Simulation summary

| Formula | System | Method | Length of the newly formed C-Si bond in the product [angstrom] |
|---|---|---|---|
| 4H-SiC(0001), otherwise H-terminated | reaction C2H2(g) → C2H2* (addition to dangling bonds; one C atom bonds to the bare site) at a bare Si atom, a neighbouring Si bears H, 0.98 nm² cell | r2SCAN+rVV10 | 1.88 |